Calculated properties

ordered PtGe₀.₁₂₅Si₀.₈₇₅ [Cm, No. 8]; r2SCAN (remark: doubtful: it includes the strain energy of another functional's geometry); E_form -0.66 eV per atom
lithium copper bromide Li₂CuBr₃ [P-3m1, No. 164]; PET-MAD-S 1.6 (machine-learned potential); E_form -1.32 eV per atom
alpha-silicon nitride; r2SCAN (remark: doubtful: it includes the strain energy of another functional's geometry); E_form -1.33 eV per atom [experiment: formation enthalpy -828.9 kJ/mol (α)]
Si5C4Ge [R3m]; r2SCAN (remark: doubtful: it includes the strain energy of another functional's geometry); E_form -0.03 eV per atom